First-principles data

With r²SCAN on HSE06 geometries, we obtain for beryllium on a lattice site (Be_{Si}) in diamond cubic silicon (Fd-3m, no. 227) (charge -1, spin 1/2, about Cs symmetry, nucleus: Si with 4 Si at 2.36 to 2.37 Å, 5.8 Å from the atom with the most spin) (remark: probably depends on the cell's size; the isotropic part lacks core polarization) an A_iso(²⁹Si) of -10.7 MHz and a ²⁹Si dipolar hyperfine coupling T (A∥ = a_iso + 2T) of -3.89 MHz.
Calculations on Sc on Si's site next to vanadium (V, which isn't a vacancy) on Si's site in 4H-SiC (P63mc) (4H polytype, charge +1, spin 1/2, on the quasi-cubic site of Si and the quasi-cubic site of Si, about C1 symmetry, nucleus: Si with 4 C at 1.86 to 1.88 Å, 1.86 Å from the atom with the most spin) with DD-PBE0 on HSE06 geometries (remark: the isotropic part lacks core polarization) yield an A_iso(²⁹Si) of 25.7 MHz and a ²⁹Si dipolar hyperfine coupling T (A∥ = a_iso + 2T) of -1.02 MHz.